{"compound": "dimerized Ge(100)-(2×1) with one terminal Ge-Br bond per dimer atom", "system": "etch step (*Ge)GeBr3 + HBr(g) → *GeH + GeBr4(g) (HBr breaking the last Ge-Ge back bond; once the site has reacted with 2 HBr), simulation cell of 1.28 nm²", "method": "r2SCAN+rVV10", "remark": "includes the strain of a crowded layer; may include the relief of strain in an etched pit", "change in zero-point energy from isolated reactants to isolated products [eV]": 0.04}
{"compound": "NbSi2 (niobium disilicide)", "space_group": "P6222", "system": "interstitial manganese (Mn_i) diffusion", "method": "r2SCAN", "Bader charge of Mn in the lowest-energy configuration [e]": -1.02, "m_Mn, lowest-energy state [μB]": 0.84, "ΔV_rel (ground state) [Å3]": 14.6, "minimum Mn-Si distance in the ground state [Å]": 2.14, "minimum Mn-Nb distance in the ground state [Å]": 2.67}
{"compound": "an O vacancy near the interface of amorphous Y2O3 on amorphous SiO2", "system": "5.6 Å into the amorphous SiO2 from interface 1, at a site bonded to 2 Si", "method": "TASK", "remark": "one site in one model; includes a wider rearrangement of the stack; an unsure charge correction; the same calculation in HSE06 missed its lab check", "+2/0 trap level above the valence band edge of amorphous Y2O3 [eV]": 1.36}
{"compound": "amorphous Ga-Zn oxide (Ga:Zn = 1:5)", "system": "O atom (of a hydroxyl; neighbours Zn at 2.02 Å (which has 4 O), Zn at 2.10 Å (4 O), Zn at 2.10 Å (4 O); H at 0.968 Å; 0.97 Å from the defect) at an O vacancy holding two H (charge +2; as one H on metal and a hydroxyl; the missing O was bonded to 1 Ga and 3 Zn; nearest metals Ga at 1.8 Å, Zn at 1.9 Å, Zn at 2.5 Å, Ga at 3.2 Å and Zn at 3.2 Å)", "method": "r2SCAN", "remark": "not checked against measurements; a learned potential made the glass; without the cell's charged background, about 0.2 eV higher per unit of positive charge; with the core hole its sign may differ", "O 1s BE shift (initial state only) vs. mean O BE of the defect-free film [eV]": 1.29, "initial-state oxygen 1s core-electron binding energy minus that of the same atom without the defect [eV]": 1.36}
{"compound": "AlSc", "space_group": "Pm-3m", "system": "vacancy-mediated migration of iron, replacing aluminum, with an aluminum-site vacancy as its partner", "method": "r2SCAN", "Bader charge on Fe at the saddle point [e]": -1.55, "m_Fe at the TS [μB]": 2.20, "V_rel (saddle point) [Å3]": 4.3, "d_min(Fe-Sc) at the TS [Å]": 2.75, "d_min(Fe-Al) at the TS [Å]": 3.04}
{"compound": "reaction GaCl2(NiPr2)(g) → GaCl(NiPr2)(g) + Cl(g)", "method": "PBE0-D3(BJ)//ωB97X-D3(BJ)", "remark": "not checked against measurements", "0 K bond dissociation energy [eV]": 4.29}
{"compound": "amorphous oxide of In and Ga in the atomic ratio 1:2", "system": "O atom (bonded to 2 In and 1 Ga; 2.43 Å from the defect) at an O vacancy holding two H (charge 0; as two H on metals; the missing O was bonded to 2 Ga; nearest metals Ga at 1.7 Å, Ga at 1.9 Å, Ga at 2.6 Å, In at 3.4 Å and In at 3.5 Å)", "method": "r2SCAN", "remark": "not checked against measurements; a learned potential made the glass; includes a lasting rearrangement of the glass; with the core hole its sign may differ", "O 1s BE shift (initial state only) vs. mean O BE of the defect-free film [eV]": -0.17, "initial-state oxygen 1s core-electron binding energy minus that of the same atom without the defect [eV]": 0.17}
{"compound": "GaAlAs2 (space group P-4m2) in which Mg replaces 3.12% of the Ga atoms (3.4×10²⁰ cm⁻³)", "system": "atomically ordered alloy, neutral dopants on a regular lattice, r2SCAN cell of the dopant-free crystal, SOC off", "method": "LAK on r2SCAN geometries", "remark": "not checked against measurements", "energy of the VBM above the Fermi level for the undoped host at the same hole concentration, assuming rigid bands [eV]": 0.120, "DOS(EF) of the pristine host under equivalent rigid-band hole doping [per eV per cm³]": 4.6e+21}
{"compound": "wurtzite AlN", "space_group": "P63mc", "system": "As on Al's site, net spin 0 μB at charge 0 and 1 μB at charge -1", "method": "HSE06", "remark": "one charge is never the lowest (negative U); such values missed their lab check", "lattice relaxation energy in charge state 0, starting from the relaxed structure of charge state -1 [eV]": 1.59, "Huang–Rhys factor in charge state 0, starting from the geometry of charge state -1": 35, "ħω_eff, charge state q = 0, along the 0/-1 configuration coordinate [meV]": 42, "lattice relaxation energy in charge state -1, starting from the relaxed structure of charge state 0 [eV]": 1.42, "Huang–Rhys factor in charge state -1, starting from the geometry of charge state 0": 42, "ħω_eff, charge state q = -1, along the 0/-1 configuration coordinate [meV]": 30}
{"compound": "amorphous oxide of In and Zn in the atomic ratio 1:5", "system": "Zn atom (bonded to 4 O at 1.96 to 2.04 Å) (the higher in coupling of 2 such), quenched structure 3, no defects", "method": "LAK on r2SCAN geometries", "remark": "such values missed their lab check; a learned potential made the glass", "zinc-67 quadrupolar coupling C_Q [MHz]": 17.5}
{"compound": "first transition state in the aqueous cleavage of the Si-O bond of SiF-O at a corner of the prism Si6O9, on the edge between its two triangles, whose other corners bear H (a cluster model of SiO2) by water", "system": "3 further explicit waters, in pure water, associative path; at this point: Si-O forms", "method": "B3LYP-D4/C-PCM", "Si–O distance to the leaving group [Å]": 1.633, "magnitude of the imaginary frequency ν‡ [1/cm]": 112, "Si-O distance (forming bond) [Å]": 2.277, "angle between the forming bond and the leaving-group bond [degrees]": 83}
{"compound": "anatase-type TiO2 doped with 1 Ti-site Nd and 1 O-site F per 16 formula units", "system": "energetically most favorable arrangement found, stress-free cell (P1), referred to ideal anatase axes with a ≤ b, mechanically clamped single-domain response at 0 K", "method": "PBEsol", "remark": "the same calculation in r2SCAN+rVV10 missed its lab check; the cell is polar, so this may be a frozen ferroelectric's response", "Tr(ε_static)/3": 50.1, "static dielectric tensor component εaa": 52.6, "static permittivity εb": 66.9, "static permittivity parallel to the c axis": 30.7}
{"compound": "W(110), with half a layer of O in threefold hollows (2×1)", "system": "F atom (in F5Mo; bonded to Mo; F-Mo 1.82 Å) of reacted MoF6 (split into F5Mo (on O and W) and F (on W)), coverage 0.88 per nm²", "method": "r2SCAN+rVV10", "remark": "other products may be lower", "height along the surface normal, measured from the adsorbate-free slab's topmost heavy atom [Å]": 2.6}
{"compound": "amorphous In-Ga-Zn oxide (In:Ga:Zn = 1:1:4)", "system": "O atom (neighbours Zn at 1.95 Å (which has 4 O), In at 2.12 Å (4 O), In at 2.15 Å (4 O), Zn at 2.26 Å (4 O); 2.56 Å from the defect) at an O vacancy (charge 0; the missing O was bonded to 1 In, 1 Ga and 2 Zn; nearest metals Ga at 1.6 Å, Zn at 1.7 Å, In at 2.1 Å, Zn at 2.6 Å and Ga at 3.3 Å)", "method": "r2SCAN with a full core hole", "remark": "such values missed their lab check; a learned potential made the glass", "O K-edge absorption onset shift relative to the same atom without the defect [eV]": -0.45, "defect-induced shift of the same atom's O K-edge absorption centroid [eV]": -0.13}
{"compound": "clean Ta(110)", "system": "ordered monolayer of the phosphonic acid C8H19O3P (R-PO(OH)2 → RPO3* + H2, R = octyl), surface density 4.35 molecules per nm², 1 in each cell", "method": "rev-vdW-DF2", "remark": "this kind of calculation missed its lab check; such tilts were far too large", "chain tilt with respect to the substrate normal [degrees]": 36}
{"compound": "(OH + H)/Si0.5Ge0.5(100) (Si–OH and Ge–H on each dimer, alternate sides of the row)", "system": "C atom (in CO; bonded to O, and to Si and Ge of the surface) of reacted CO (inserted into a surface Ge-Si bond), surface coverage 0.82 nm⁻²", "method": "r2SCAN ΔSCF on r2SCAN+rVV10 geometries", "remark": "one random arrangement of the alloy; other products may be lower; less sure, as electrons probably drifted into a level that the hole pulls down", "binding energy Eb of the carbon 1s level with respect to the vacuum level of the surface without adsorbates (calibrated to one measured line) [eV]": 289.81}
{"compound": "prereaction complex for gas-phase formation of BBr2OOH and HBr from BBr3 and H2O2 by protonolysis", "system": "calculated as a singlet", "method": "ωB97X-D3(BJ)", "entropy with respect to the infinitely separated reactants (298 K, 1 bar) [J/(mol K)]": -159.4, "total Hirshfeld charge of the reactant 1 fragment [e]": -0.28}
{"compound": "Al2O3 film on the GaN(0001) substrate", "system": "Ga atom (bonded to 4 N at 1.92 to 2.02 Å; 2.4 Å from the defect's centre; 3.5 Å into the GaN from the interface at the Ga face (0001) of GaN) at interstitial H (charge +1; 1.3 Å into the GaN from the interface at the Ga face (0001) of GaN) in a stack", "method": "PBEsol ΔSCF on HSE06 geometries", "remark": "atoms' shifts narrowly missed their lab check; one small model of the interface; the glass has partly ordered", "XPS binding-energy shift of Ga 2p from the same atom's defect-free value [eV]": 0.35, "Ga 2p ΔBE, initial-state part (with defect minus without, same atom) [eV]": 0.33, "final-state term of ΔEB(Ga 2p) relative to the same atom in the defect-free model [eV]": 0.02}
{"compound": "interface-adjacent O interstitial in the Al2O3/Al0.25Ga0.75N(0001) heterostructure", "system": "interface 1: Ga-polar Al0.25Ga0.75N (0001) vs. amorphous Al2O3, site 3.8 Å inside the Al2O3, bonded to 2 Al + 1 O when charged 0, to 3 Al when charged -2", "method": "HSE06", "remark": "one site in one model; this method missed its lab check", "effective electron correlation energy, U_eff, of the defect in charge state -1 [eV]": -0.33}
{"compound": "α-cristobalite SiO2(101) with a single-silanol density of 4.9 nm⁻²", "system": "band of the O-H stretch of weakly hydrogen-bonded OH bonded to Si (the lower in wavenumber of 2 such; one mode per cell) at the reacting site before the step O-HfI3* + H → O-HfI2* + HI (earlier: HfI4 binds at O-H and loses I as HI), in-plane cell area of 1.6 nm²", "method": "rev-vdW-DF2", "remark": "such values missed their lab check in r2SCAN+rVV10", "harmonic frequency [1/cm]": 3459}
{"compound": "the reaction C2H6* → C2H5* + H* on Al-terminated Ni2Al3(10-11)", "method": "rev-vdW-DF2", "remark": "not checked against measurements", "reaction energy E_rxn, non-interacting separate adsorbates [eV]": -0.45}
{"compound": "amorphous InGaZnO4 generated with a cooling rate of 3 K/ps", "system": "Ga atom (with a share of the trapped electrons; neighbours O at 1.86, 1.91 and 1.95 Å; nearest metal Ga at 2.35 Å; 1.95 Å from the defect) at an O vacancy holding one H (charge -1; as H on metal; the missing O was bonded to 3 Ga; nearest metals Ga at 1.7 Å, Ga at 2.0 Å, Ga at 2.2 Å, Ga at 3.0 Å and Zn at 3.3 Å)", "method": "LAK ΔSCF on r2SCAN geometries", "remark": "not checked against measurements; a learned potential made the glass; metals trap two of the electrons, and in HSE06 such forms are almost never as stable as charge +1; without the cell's charged background, about 0.2 eV higher per unit of positive charge", "ΔBE(Ga 2p) relative to the Ga mean in the defect-free film [eV]": -0.19}
{"compound": "the aqueous cleavage of the Si-Si bond of SiH2-Si on an edge of a ten-atom cage cut from silicon and capped with H, as on a (100) face (a cluster model of silicon) by HF", "system": "3 further explicit waters, etchant at 1 mol/L, associative path", "method": "B3LYP-D4/C-PCM", "remark": "this method missed its lab check; rough, as its top isn't a saddle", "Gibbs free energy increase at 25 °C between the two points that define the ωB97M-V barrier [kJ/mol]": 122.7}
{"compound": "acid hydrolysis of the Si-C bond of SiF3-CH2NH2 by H3O⁺ in water (cluster model of an as-deposited or plasma-treated low-k film)", "system": "explicit solvation by 3 further H2O, 1 mol dm⁻³ etchant, by an associative mechanism", "method": "PBE0-D3(BJ)/SMD//B3LYP-D4", "remark": "this method missed its lab check", "ΔG of the reactant complex vs. separated reactants (25 °C) [kJ/mol]": -13.3, "Gibbs energy of the first transition state relative to the separated reactants (2 Si-O bonds form, 25 °C) [kJ/mol]": 10.9, "ΔG of the adduct intermediate with respect to the separate reactants at 25 °C [kJ/mol]": -24.2, "ΔG(isolated reactants → transition state 2) for Si–C cleavage accompanied by H transfer at 25 °C [kJ/mol]": 85.0, "relative Gibbs energy of the post-reaction complex (25 °C, separated reactants as zero) [kJ/mol]": -131.8}
{"compound": "C2H6 adsorption on chlorinated monoclinic HfO2(-111) bearing 2.3 μ1-Cl and 6.9 μ2-Cl per nm²", "system": "0.76 intact molecules per nm²", "method": "r2SCAN+rVV10", "Bader net charge on the adsorbed molecule or its fragments [e]": 0.00, "vacuum energy level shift on adsorption [eV]": -0.06}
{"compound": "wurtzite zinc(II) oxide", "space_group": "P63mc", "system": "tellurium-on-oxygen substitution, charge +1, spin 1/2, about C1 symmetry, nucleus: O with 4 Zn at 1.95 to 2.01 Å, 3.18 Å from the atom with the most spin", "method": "r2SCAN on HSE06 geometries", "quadrupolar coupling constant χ of oxygen-17 [MHz]": -1.25, "N↑ − N↓ in the atom's Voronoi cell [electrons]": 0.093}
{"compound": "stepped silicon (001)-(2×1) surface, rebonded SB edge structure, all other surface sites capped by H", "system": "reaction BCl3(g) → BCl2* + Cl* (dissociative adsorption) at the two atoms of the upper terrace's last dimer (bare Si and bare Si), A = 4.73 nm² per surface cell", "method": "transition-state theory on HSE06-D3(BJ)//r2SCAN+rVV10 with a ωB97M-V cluster correction", "remark": "r2SCAN+rVV10 missed its lab check on barriers; a bare dimer is flat rather than buckled in some state; a barrierless path may exist", "base-10 logarithm of the per-site rate (s⁻¹, per free site) of barrier crossing from the gas at 1 Torr and 400 °C": 4.3, "base-10 logarithm of the per-site rate (s⁻¹, per free site) of barrier crossing from the gas at 1 Torr and 600 °C": 3.9, "base-10 logarithm of the per-site rate (s⁻¹, per free site) of barrier crossing from the gas at 1 Torr and 800 °C": 3.7, "base-10 logarithm of the per-site rate (s⁻¹, per free site) of barrier crossing from the gas at 1 Torr and 1000 °C": 3.6}
{"compound": "cyclo[CCH(O)CHCHCH] adsorbed on Cu(111)", "method": "RPBE//rev-vdW-DF2", "remark": "the same calculation in rev-vdW-DF2 missed its lab check", "ΔE_form with H2O, CH4 and H2 gases as the energy reference [eV]": 9.26}
{"compound": "α-germanium monoselenide", "space_group": "Pnma", "system": "tantalum-on-germanium substitution", "method": "HSE06", "remark": "spin-orbit coupling matters here, and is left out; less sure for a partly filled d or f shell", "acceptor level (0/−) below Ec [eV]": 0.30}
{"compound": "ZnMgSe2", "space_group": "P-4m2", "system": "copper interstitial, alloy with ordered site occupancies", "method": "r2SCAN+rVV10 with HSE06 band edges + a hydrogenic model with r2SCAN's band mass", "remark": "a lower state may be missing; less sure for a partly filled d or f shell; the host's gap may be too narrow", "donor level (+/0) above Ev [eV]": 2.90, "donor level (+/0) below Ec [eV]": 0.04}
{"compound": "α-Ga2O3 (R-3c) doped with Cl on 2.08% of the O sites (1.3×10²¹ cm⁻³)", "system": "neutral dopants in a periodic supercell, undoped r2SCAN lattice parameters, without SOC", "method": "LAK on r2SCAN geometries", "remark": "not checked against measurements", "εF − εc for the undoped host with a jellium background at matched electron concentration [eV]": 1.261}
{"compound": "wurtzite GaN co-doped with Mg (8.33% of cation sites) and Si (8.33% of cation sites)", "system": "(0001) film, -2% biaxial strain, Ga40Mg4Si4N48 SQS cell, homogeneous polarization switching via the h-BN-like structure", "method": "r2SCAN+rVV10", "mean anion shift relative to the cation sublattice [Å]": 1.336, "path-averaged effective charge of an anion [e]": -2.92}